HfF4 adsorbed on dried amorphous SiO2, with strained, exposed Si and 1.4 free OH per nm², coverage 0.69 per nm², intact
functional: HSE06-D3//r²SCAN+rVV10
remark: the same calculation in r2SCAN+rVV10 missed its lab check; partly dissociated, with a bond stretched by over 18%; one small patch, and a learned potential made the glass; the surface is metastable, as it has a lower form; at best metastable, as a reacted form is lower in r2SCAN+rVV10
electronic adsorption energy ΔE_ads, exothermic negative: -2.34 eV